Relaxed structures from a DFT study of these cases:
- P on Si's site with added H near the interface of SiO2 on Si(001)
- P on Si's site near the interface of SiO2 on Si(001)

They can include metastable forms and reference structures, such as a clean host or a free molecule. Learned potentials proposed many of the starting structures, and made any amorphous part.

A periodic cell (H7O86PSi165), relaxed in r2SCAN:
259
Lattice="12.1738 0 0 0 12.1738 0 -0.3008 0.1299 29.8115" pbc="T T T"
O 0.98 8.315 0.002
O 5.986 6.059 0.098
Si 9.374 11.24 0.109
O 3.818 1.378 0.21
Si 2.473 8.945 0.404
Si 2.267 0.916 0.541
O 10.435 10.085 0.482
Si 4.494 5.547 0.633
Si 11.74 7.667 0.632
Si 7.13 10.551 0.624
Si 5.298 1.912 0.692
Si 11.917 3.901 0.735
Si 7.472 6.608 0.671
Si 9.568 3.278 0.896
O 9.886 0.302 1.004
Si 2.329 10.972 1.684
Si 3.537 7.339 1.821
Si 6.125 0.065 1.912
Si 7.215 8.576 1.932
Si 10.92 9.42 1.925
Si 1.122 2.424 1.952
Si 8.426 4.96 2.04
Si 12.112 5.86 1.987
Si 4.828 3.729 2.059
Si 9.668 1.385 2.217
Si 4.188 11.547 3.138
Si 5.341 8.001 3.248
Si 0.523 10.403 3.173
Si 2.931 3.133 3.309
Si 1.782 6.638 3.252
Si 9.05 9.074 3.33
Si 7.808 0.677 3.427
Si 6.644 4.278 3.402
Si 10.261 5.539 3.397
Si 11.587 1.772 3.452
Si 3.559 1.208 4.55
Si 1.131 8.53 4.555
Si 4.758 9.797 4.633
Si 10.888 3.663 4.708
Si 2.382 4.918 4.707
Si 6.012 6.168 4.652
Si 8.444 10.944 4.659
Si -0.043 12.098 4.726
Si 7.203 2.476 4.772
Si 9.665 7.331 4.77
Si 1.806 0.581 6.005
Si 5.337 1.828 6.016
Si 0.556 4.292 6.036
Si 4.213 5.523 6.038
Si 11.53 7.947 6.045
Si 2.935 9.147 5.98
Si 6.601 10.361 6.015
Si 10.262 11.517 6.038
Si 9.058 3.045 6.071
Si 7.821 6.722 6.08
Si 1.212 2.442 7.327
Si 9.63 1.179 7.362
Si 4.789 3.674 7.38
Si 8.441 4.866 7.425
Si -0.048 6.098 7.406
Si 3.576 7.346 7.381
Si 7.213 8.553 7.417
Si 10.889 9.743 7.429
Si 2.354 10.954 7.388
Si 5.979 12.189 7.38
H 10.952 3.476 7.766
Si 11.408 2.128 8.569
Si 7.82 0.613 8.733
Si 2.974 3.076 8.738
Si 4.166 11.576 8.75
Si 6.602 4.276 8.762
Si 10.297 5.451 8.769
Si 1.751 6.756 8.755
Si 5.39 7.941 8.773
Si 9.052 9.126 8.779
Si 0.507 10.469 8.771
Si 12.056 0.218 10.043
Si 3.573 1.254 10.101
Si 7.262 2.461 10.105
Si 2.343 4.901 10.099
Si 5.971 6.091 10.14
Si 9.642 7.273 10.139
Si 1.108 8.595 10.088
Si 4.784 9.771 10.121
Si 8.446 10.987 10.112
P 10.886 3.732 10.245
Si 2.939 9.155 11.445
Si 10.288 11.655 11.429
Si 1.723 0.675 11.457
Si 5.413 1.856 11.451
Si 9.063 3.12 11.524
Si 0.558 4.304 11.527
Si 4.141 5.496 11.527
Si 7.803 6.689 11.513
Si 11.47 7.95 11.456
Si 6.611 10.401 11.467
Si 5.998 0.057 12.834
Si 9.696 1.29 12.834
Si -0.047 6.145 12.833
Si 7.183 8.558 12.798
Si 10.829 9.796 12.761
Si 2.323 10.987 12.762
Si 1.182 2.475 12.902
Si 4.805 3.646 12.852
Si 8.437 4.898 12.945
Si 3.522 7.362 12.856
Si 8.991 9.217 14.118
Si 0.498 10.338 14.09
Si 4.133 11.566 14.132
Si 7.827 0.764 14.166
Si 11.497 1.911 14.232
Si 10.352 5.533 14.211
Si 5.365 7.989 14.172
Si 3.049 3.025 14.291
Si 6.567 4.237 14.293
Si 1.738 6.714 14.267
Si 8.368 11.08 15.442
Si -0.101 12.159 15.431
Si 5.969 6.178 15.503
Si 9.714 7.428 15.451
Si 3.586 1.112 15.634
Si 2.504 4.902 15.611
Si 1.044 8.566 15.57
Si 4.767 9.796 15.555
Si 10.923 3.725 15.651
Si 7.148 2.405 15.758
Si 7.938 6.606 16.663
Si 10.275 11.454 16.735
Si 1.772 0.117 16.819
Si 2.827 9.369 16.832
Si 6.437 10.939 16.783
Si 8.887 3.567 16.899
Si 0.684 4.336 16.94
Si 11.246 8.481 16.905
Si 5.535 1.06 17.005
Si 4.301 5.584 17.031
O 8.292 5.079 17.14
O 10.726 9.975 17.28
O 2.325 10.838 17.341
O 0.403 5.798 17.602
H 4.793 4.359 17.733
H 10.028 0.174 17.898
O 7.84 7.632 17.928
O 1.257 0.783 18.213
O 1.043 3.37 18.21
O 3.06 8.435 18.174
O 6.887 10.172 18.179
O 9.232 3.115 18.437
O 11.348 7.858 18.412
Si 4.137 7.314 18.667
Si 11.716 6.356 18.849
Si 7.023 8.691 18.827
O 10.376 5.478 18.991
O 5.528 8.094 18.974
Si 1.585 2.109 19.06
Si 4.61 1.357 19.209
O 3.197 2.2 19.247
Si 9.673 4.161 19.606
O 4.335 12.03 19.806
O 3.711 6.729 20.145
O 5.625 2.149 20.195
O 0.43 6.332 20.178
O 7.826 8.828 20.218
O 8.402 4.654 20.444
O 0.793 1.994 20.467
O 10.767 3.43 20.506
H 2.141 11.01 20.581
O 6.064 5.728 20.797
O 10.593 0.883 21.139
O 8.005 1.485 21.073
H 2.409 7.969 21.109
O 8.718 11.157 21.126
Si 3.468 11.396 21.051
Si 11.539 2.208 21.196
Si 4.702 6.365 21.399
Si 6.555 2.04 21.514
Si 7.266 4.936 21.532
Si 8.124 9.711 21.541
Si 9.111 0.453 21.648
Si 0.543 6.936 21.67
O 4.216 10.106 21.68
O 1.723 8.032 21.781
O 6.729 3.527 22.128
O 11.321 7.642 22.055
O 3.349 0.359 22.201
O 5.07 7.71 22.204
O 3.999 5.252 22.331
O 6.728 9.835 22.334
O 9.204 9.042 22.517
O 5.866 1.078 22.632
O 0.778 5.664 22.641
Si 5.24 9.269 22.596
O 11.774 2.656 22.732
O 7.772 5.854 22.768
Si 4.34 1.141 23.205
O 3.903 2.69 23.162
O 9.962 4.576 23.203
Si 10.396 8.237 23.224
O 9.024 0.544 23.264
Si 3.874 4.234 23.585
Si 10.992 3.517 23.86
Si 8.95 5.657 23.862
O 9.738 7.042 24.108
Si 1.074 5.303 24.18
O 11.296 9.149 24.221
O 4.98 9.433 24.195
O 2.452 4.492 24.294
O 11.297 0.242 24.456
Si 9.845 0.937 24.591
O 4.249 0.456 24.677
O -0.099 4.33 24.745
O 5.044 4.51 24.678
O 10.089 2.525 24.758
O 1.144 6.669 25.023
O 1.699 11.997 24.956
O 4.806 7.05 25.128
O 8.381 5.113 25.263
Si 5.435 8.504 25.449
O 7.063 8.488 25.597
Si 0.222 12.161 25.601
Si 11.182 9.379 25.831
Si 3.089 12.277 25.754
O 9.063 0.436 25.89
Si 4.944 5.618 25.857
O 9.588 9.426 26.087
O -0.243 10.754 26.295
Si 1.12 7.376 26.474
O 2.264 8.521 26.498
O 0.316 1.319 26.561
O 11.866 8.136 26.634
Si 8.074 9.258 26.613
O 2.912 1.394 26.727
Si 7.746 5.069 26.742
O 3.315 11.004 26.719
O 3.671 5.252 26.761
O 6.277 5.74 26.752
O 7.455 10.744 26.812
O 4.822 8.971 26.878
O 7.458 3.544 27.178
Si 8.281 12.085 27.181
Si 3.326 9.479 27.251
Si 1.559 1.926 27.456
O 1.75 3.547 27.613
O 1.38 6.205 27.585
O 7.277 1.027 27.757
Si 2.474 5.006 27.808
O 8.734 5.866 27.756
O 8.176 8.462 28.015
Si 7.288 2.509 28.4
O 9.332 11.714 28.353
Si 8.744 7.144 28.788
O 3.022 9.386 28.84
O 1.274 1.205 28.881
H -0.158 4.269 29.137
O 5.892 2.602 29.233
H 6.046 10.457 29.191
O 8.562 2.796 29.346
O 3.16 5.159 29.27
O 10.275 7.415 29.319

A periodic cell (H7O86PSi165, charge +2), relaxed in HSE06:
259
Lattice="12.1738 0 0 0 12.1738 0 -0.3008 0.1299 29.8115" pbc="T T T"
O 0.966 8.327 0.034
O 5.968 6.087 0.127
Si 9.361 11.257 0.117
O 3.814 1.368 0.263
Si 2.462 8.952 0.403
Si 2.259 0.919 0.55
O 10.409 10.093 0.498
Si 4.479 5.56 0.631
Si 11.724 7.674 0.633
Si 7.119 10.567 0.641
Si 5.295 1.914 0.706
Si 11.897 3.909 0.749
Si 7.458 6.628 0.671
Si 9.551 3.288 0.905
O 9.869 0.298 1.043
Si 2.319 10.978 1.692
Si 3.519 7.343 1.828
Si 6.112 0.075 1.938
Si 7.202 8.593 1.945
Si 10.895 9.42 1.924
Si 1.107 2.432 1.954
Si 8.402 4.974 2.037
Si 12.1 5.869 1.994
Si 4.82 3.741 2.062
Si 9.647 1.398 2.226
Si 5.323 8.011 3.247
Si 0.507 10.393 3.158
Si 4.169 11.556 3.151
Si 2.915 3.144 3.302
Si 1.765 6.646 3.261
Si 9.035 9.096 3.344
Si 7.797 0.687 3.446
Si 11.575 1.781 3.446
Si 6.634 4.289 3.409
Si 10.231 5.572 3.375
Si 3.538 1.231 4.551
Si 5.997 6.181 4.646
Si 1.121 8.541 4.557
Si 4.748 9.805 4.633
Si 10.841 3.684 4.661
Si 2.38 4.919 4.711
Si 8.432 10.964 4.681
Si 12.088 12.083 4.695
Si 7.186 2.485 4.783
Si 9.648 7.345 4.769
Si 1.761 0.545 5.964
Si 5.323 1.818 6.019
Si 0.486 4.366 5.984
Si 4.199 5.552 6.04
Si 11.513 7.968 6.033
Si 2.926 9.164 5.975
Si 6.588 10.36 6.015
Si 9.048 3.075 6.068
Si 7.805 6.74 6.072
Si 10.253 11.549 6.059
Si 0.838 2.373 7.141
Si 4.849 3.703 7.345
Si 9.603 1.225 7.392
Si 8.441 4.895 7.417
Si -0.066 6.134 7.415
Si 3.577 7.372 7.382
Si 7.202 8.558 7.417
Si 10.87 9.752 7.428
Si 2.347 10.964 7.397
Si 5.973 12.184 7.376
H 2.009 2.714 8.146
Si 7.794 0.611 8.743
Si 1.761 6.76 8.744
Si 4.173 11.569 8.746
Si 11.403 1.844 8.775
Si 6.629 4.288 8.776
Si 10.272 5.519 8.767
Si 5.39 7.946 8.777
Si 9.042 9.127 8.774
Si 0.515 10.408 8.757
Si 3.277 3.184 8.976
Si -0.068 0.061 10.142
Si 7.256 2.456 10.103
P 10.894 3.701 10.111
Si 5.977 6.101 10.142
Si 1.118 8.569 10.103
Si 4.786 9.771 10.126
Si 8.44 10.981 10.109
Si 3.625 1.204 10.162
Si 2.364 4.973 10.158
Si 9.632 7.299 10.165
Si 2.949 9.146 11.447
Si 1.755 0.671 11.5
Si 5.45 1.852 11.498
Si 9.078 3.104 11.475
Si 0.554 4.272 11.482
Si 7.802 6.683 11.522
Si 11.477 7.938 11.462
Si 6.613 10.399 11.469
Si 10.259 11.624 11.463
Si 4.18 5.519 11.568
Si 9.707 1.296 12.827
Si -0.055 6.112 12.808
Si 7.187 8.558 12.796
Si 10.835 9.772 12.778
Si 2.335 10.962 12.777
Si 1.179 2.477 12.906
Si 4.812 3.645 12.87
Si 8.457 4.88 12.922
Si 3.534 7.372 12.876
Si 6.022 12.215 12.856
Si 8.99 9.21 14.12
Si 0.503 10.326 14.095
Si 4.146 11.561 14.133
Si 7.844 0.768 14.172
Si 11.498 1.907 14.233
Si 10.355 5.514 14.2
Si 1.738 6.685 14.244
Si 5.38 7.991 14.177
Si 3.05 3.021 14.296
Si 6.589 4.223 14.289
Si 9.72 7.414 15.429
Si 8.385 11.08 15.438
Si -0.096 12.151 15.425
Si 5.984 6.17 15.489
Si 4.779 9.796 15.548
Si 3.592 1.1 15.628
Si 10.926 3.72 15.65
Si 2.507 4.898 15.61
Si 1.052 8.537 15.551
Si 7.15 2.395 15.763
Si 7.947 6.605 16.651
Si 10.29 11.437 16.735
Si 1.78 0.099 16.811
Si 2.839 9.345 16.811
Si 6.445 10.944 16.77
Si 8.887 3.564 16.898
Si 0.689 4.324 16.942
Si 11.257 8.456 16.884
Si 5.533 1.052 17.008
Si 4.317 5.57 17.015
O 8.293 5.074 17.101
O 10.751 9.954 17.234
O 2.319 10.81 17.296
O 0.41 5.778 17.606
H 4.801 4.328 17.683
H 10.049 0.143 17.906
O 7.859 7.647 17.892
O 3.08 8.404 18.134
O 6.894 10.168 18.148
O 1.272 0.76 18.199
O 1.052 3.332 18.174
O 9.219 3.113 18.427
O 11.341 7.832 18.381
Si 4.159 7.3 18.656
Si 11.71 6.34 18.847
Si 7.038 8.691 18.807
O 5.549 8.083 18.925
O 10.377 5.454 18.967
Si 1.588 2.086 19.053
Si 4.599 1.333 19.228
O 3.199 2.188 19.228
Si 9.673 4.149 19.605
O 4.303 12.012 19.808
O 3.736 6.719 20.125
O 5.631 2.112 20.192
O 0.408 6.334 20.178
O 7.836 8.837 20.192
O 0.786 1.974 20.447
O 8.412 4.651 20.442
O 10.771 3.405 20.479
H 2.123 11.002 20.619
O 6.084 5.734 20.798
O 10.589 0.872 21.136
O 8 1.461 21.086
H 2.41 7.965 21.088
O 8.723 11.145 21.135
Si 3.455 11.387 21.077
Si 11.536 2.191 21.187
Si 4.715 6.355 21.393
Si 6.555 2.022 21.52
Si 7.274 4.926 21.531
Si 8.122 9.701 21.533
Si 9.114 0.439 21.66
Si 0.536 6.96 21.661
O 1.702 8.068 21.728
O 4.211 10.102 21.695
O 6.727 3.516 22.104
O 11.318 7.657 22.054
O 3.355 0.358 22.215
O 5.052 7.701 22.202
O 4.01 5.234 22.306
O 6.72 9.813 22.309
O 9.189 9.021 22.509
O 5.861 1.082 22.648
O 0.797 5.698 22.633
Si 5.237 9.256 22.598
O 11.773 2.652 22.714
O 7.775 5.824 22.777
Si 4.338 1.143 23.222
O 3.899 2.689 23.175
O 9.969 4.568 23.206
Si 10.384 8.234 23.222
O 9.037 0.539 23.273
Si 3.878 4.237 23.575
Si 11.005 3.512 23.851
Si 8.958 5.644 23.865
O 9.734 7.034 24.099
Si 1.083 5.316 24.166
O 11.27 9.148 24.228
O 4.995 9.42 24.197
O 2.463 4.515 24.28
O 11.295 0.238 24.48
Si 9.85 0.94 24.599
O 4.24 0.464 24.695
O -0.08 4.329 24.719
O 5.044 4.525 24.666
O 10.109 2.524 24.755
O 1.148 6.67 25.027
O 1.695 12.001 24.977
O 4.798 7.056 25.164
O 8.4 5.109 25.276
Si 5.432 8.509 25.465
O 7.055 8.498 25.629
Si 0.219 12.152 25.619
Si 11.177 9.372 25.835
Si 3.083 12.284 25.77
O 9.056 0.458 25.9
Si 4.944 5.612 25.859
O 9.589 9.418 26.117
O -0.245 10.742 26.303
Si 1.121 7.374 26.472
O 2.257 8.523 26.519
O 0.312 1.303 26.591
O 11.867 8.13 26.634
Si 8.075 9.266 26.63
O 2.907 1.396 26.749
Si 7.749 5.066 26.741
O 6.279 5.724 26.748
O 3.3 11.014 26.742
O 3.685 5.22 26.774
O 7.466 10.752 26.838
O 4.811 8.99 26.886
O 7.463 3.548 27.198
Si 8.281 12.101 27.186
Si 3.316 9.488 27.256
Si 1.553 1.927 27.464
O 1.741 3.546 27.638
O 1.391 6.204 27.583
O 7.27 1.031 27.774
Si 2.476 5.001 27.804
O 8.719 5.867 27.772
O 8.171 8.473 28.038
Si 7.281 2.511 28.407
O 9.322 11.747 28.376
Si 8.735 7.149 28.784
O 1.274 1.221 28.903
O 3.012 9.393 28.853
H -0.171 4.275 29.155
H 6.013 10.475 29.225
O 5.892 2.597 29.259
O 3.153 5.168 29.277
O 10.258 7.405 29.342
O 8.544 2.801 29.371

A periodic cell (H7O86PSi165, charge +1, net moment 1 μB), relaxed in HSE06:
259
Lattice="12.1738 0 0 0 12.1738 0 -0.3008 0.1299 29.8115" pbc="T T T"
O 0.952 8.329 0.025
O 5.961 6.073 0.125
Si 9.354 11.258 0.124
O 3.801 1.366 0.251
Si 2.447 8.952 0.406
O 10.414 10.107 0.507
Si 2.248 0.917 0.558
Si 4.471 5.553 0.636
Si 11.713 7.681 0.642
Si 7.111 10.565 0.643
Si 5.281 1.909 0.707
Si 7.448 6.619 0.678
Si 11.89 3.907 0.756
Si 9.544 3.289 0.916
O 9.855 0.316 1.027
Si 2.307 10.975 1.698
Si 3.5 7.339 1.821
Si 6.096 0.07 1.938
Si 7.187 8.586 1.94
Si 10.896 9.432 1.937
Si 1.099 2.43 1.964
Si 8.398 4.973 2.049
Si 12.086 5.871 1.994
Si 4.804 3.733 2.064
Si 9.641 1.397 2.232
Si 5.299 8.013 3.234
Si 0.504 10.407 3.183
Si 4.154 11.557 3.16
Si 2.905 3.14 3.317
Si 1.751 6.641 3.261
Si 9.023 9.082 3.332
Si 7.784 0.681 3.44
Si 6.62 4.285 3.407
Si 10.233 5.559 3.393
Si 11.567 1.775 3.455
Si 3.52 1.223 4.569
Si 5.956 6.182 4.624
Si 1.109 8.537 4.558
Si 4.731 9.798 4.634
Si 10.857 3.676 4.684
Si 2.351 4.919 4.718
Si 8.415 10.945 4.661
Si 12.107 12.104 4.73
Si 7.172 2.478 4.778
Si 9.636 7.341 4.769
Si 1.752 0.614 6.032
Si 5.309 1.832 6.021
Si 0.502 4.306 6.03
Si 4.18 5.533 6.037
Si 7.758 6.748 6.03
Si 11.504 7.959 6.039
Si 2.911 9.155 5.98
Si 6.575 10.359 6.01
Si 10.237 11.524 6.025
Si 9.037 3.066 6.052
Si 9.604 1.194 7.344
Si 1.117 2.482 7.375
Si 4.745 3.676 7.372
Si 8.353 4.897 7.356
Si -0.075 6.11 7.403
Si 3.553 7.355 7.38
Si 7.189 8.554 7.408
Si 10.868 9.753 7.425
Si 2.342 10.97 7.383
Si 5.958 12.185 7.368
Si 7.794 0.608 8.721
Si 11.425 1.809 8.671
Si 2.939 3.08 8.749
Si 6.565 4.271 8.749
Si 10.181 5.534 8.672
Si 4.156 11.57 8.747
Si 1.743 6.741 8.761
Si 5.378 7.939 8.769
Si 9.039 9.119 8.768
Si 0.514 10.422 8.758
P 10.508 3.577 9.817
Si -0.095 0.082 10.139
Si 3.543 1.243 10.087
Si 7.164 2.429 10.079
Si 2.458 4.938 10.107
Si 6.012 6.105 10.129
Si 1.128 8.576 10.094
Si 4.783 9.769 10.115
Si 8.429 10.978 10.094
Si 9.651 7.286 10.154
H 11.78 3.933 10.785
Si 5.358 1.838 11.45
Si 8.967 3.067 11.437
Si 2.956 9.146 11.446
Si 1.746 0.675 11.489
Si 4.224 5.519 11.538
Si 7.825 6.689 11.509
Si 11.504 7.925 11.455
Si 6.607 10.398 11.458
Si 10.248 11.614 11.45
Si 0.899 4.376 11.717
Si 6.005 0.055 12.821
Si 9.716 1.304 12.799
Si 7.198 8.559 12.785
Si 10.845 9.764 12.763
Si 2.343 10.97 12.767
Si 4.827 3.643 12.855
Si 8.477 4.878 12.899
Si 0.014 6.166 12.877
Si 3.549 7.365 12.862
Si 1.276 2.457 12.979
Si 7.844 0.774 14.138
Si 9.004 9.205 14.107
Si 0.514 10.327 14.084
Si 4.155 11.565 14.13
Si 11.52 1.918 14.215
Si 10.385 5.505 14.187
Si 5.392 7.991 14.167
Si 6.61 4.22 14.271
Si 1.784 6.737 14.303
Si 3.121 3.014 14.35
Si 9.737 7.409 15.417
Si 8.396 11.086 15.406
Si -0.078 12.155 15.41
Si 6.002 6.168 15.475
Si 4.794 9.799 15.545
Si 10.951 3.716 15.646
Si 2.537 4.908 15.63
Si 1.077 8.582 15.586
Si 3.639 1.096 15.654
Si 7.171 2.392 15.75
Si 7.965 6.597 16.639
Si 10.297 11.446 16.709
Si 1.799 0.118 16.807
Si 2.861 9.382 16.835
Si 6.475 10.936 16.759
Si 8.91 3.559 16.886
Si 0.709 4.336 16.947
Si 11.261 8.467 16.88
Si 5.575 1.038 17.02
Si 4.347 5.584 17.023
O 8.313 5.068 17.095
O 10.733 9.96 17.229
O 2.361 10.851 17.336
O 0.402 5.791 17.6
H 4.837 4.357 17.716
H 10.049 0.156 17.876
O 7.869 7.625 17.896
O 6.933 10.156 18.136
O 1.251 0.792 18.178
O 1.073 3.368 18.203
O 3.106 8.431 18.153
O 9.236 3.113 18.422
O 11.334 7.844 18.381
Si 4.181 7.316 18.657
Si 11.707 6.352 18.842
Si 7.064 8.685 18.802
O 5.57 8.094 18.949
O 10.378 5.464 18.98
Si 1.595 2.097 19.051
Si 4.618 1.327 19.225
O 3.208 2.169 19.226
Si 9.68 4.149 19.6
O 4.33 12.008 19.819
O 3.748 6.725 20.123
O 5.629 2.118 20.206
O 0.411 6.348 20.172
O 7.864 8.833 20.188
O 0.794 1.974 20.449
O 8.416 4.639 20.443
O 10.778 3.408 20.48
H 2.136 11.008 20.61
O 6.091 5.727 20.8
O 10.594 0.874 21.137
O 8.001 1.456 21.089
H 2.416 7.962 21.086
O 8.734 11.144 21.142
Si 3.468 11.385 21.075
Si 11.544 2.193 21.185
Si 4.722 6.353 21.39
Si 6.558 2.022 21.527
Si 7.282 4.921 21.533
Si 8.131 9.697 21.531
Si 9.12 0.44 21.662
Si 0.54 6.963 21.658
O 1.714 8.062 21.733
O 4.211 10.093 21.698
O 6.737 3.514 22.114
O 11.325 7.667 22.056
O 3.362 0.351 22.219
O 5.062 7.694 22.208
O 4.013 5.23 22.299
O 6.724 9.81 22.298
O 9.189 9.018 22.518
O 0.791 5.697 22.629
Si 5.243 9.251 22.597
O 5.866 1.083 22.659
O 11.778 2.65 22.715
O 7.783 5.824 22.777
Si 4.34 1.141 23.226
O 3.899 2.687 23.175
O 9.969 4.561 23.21
Si 10.389 8.233 23.226
O 9.04 0.542 23.275
Si 3.88 4.236 23.569
Si 11.01 3.508 23.852
Si 8.96 5.64 23.869
O 9.744 7.027 24.099
Si 1.083 5.318 24.161
O 11.27 9.148 24.233
O 5.002 9.419 24.195
O 2.463 4.518 24.27
O 11.297 0.231 24.48
Si 9.854 0.937 24.603
O 4.239 0.465 24.7
O -0.078 4.33 24.718
O 5.044 4.526 24.661
O 10.118 2.52 24.76
O 1.147 6.672 25.02
O 1.694 11.995 24.979
O 4.793 7.055 25.161
O 8.399 5.108 25.279
Si 5.431 8.506 25.467
O 7.054 8.494 25.63
Si 0.219 12.148 25.622
Si 11.175 9.369 25.842
Si 3.081 12.281 25.774
O 9.06 0.454 25.902
Si 4.94 5.61 25.857
O 9.586 9.411 26.12
O -0.247 10.739 26.307
Si 1.121 7.372 26.47
O 2.257 8.521 26.512
O 0.31 1.3 26.589
O 11.867 8.126 26.633
Si 8.07 9.265 26.635
Si 7.746 5.068 26.746
O 6.276 5.727 26.743
O 3.301 11.009 26.74
O 2.902 1.391 26.753
O 3.68 5.213 26.766
O 7.463 10.754 26.827
O 4.808 8.987 26.886
O 7.456 3.551 27.202
Si 8.28 12.1 27.189
Si 3.312 9.484 27.26
Si 1.548 1.921 27.471
O 1.737 3.542 27.632
O 1.391 6.198 27.574
O 7.273 1.036 27.769
Si 2.474 4.995 27.804
O 8.714 5.876 27.77
O 8.159 8.475 28.041
Si 7.275 2.513 28.414
O 9.316 11.734 28.376
Si 8.724 7.151 28.795
O 1.262 1.215 28.905
O 3 9.39 28.851
H -0.184 4.269 29.159
H 6.02 10.476 29.217
O 5.881 2.588 29.255
O 3.151 5.162 29.271
O 10.246 7.419 29.345
O 8.536 2.808 29.375
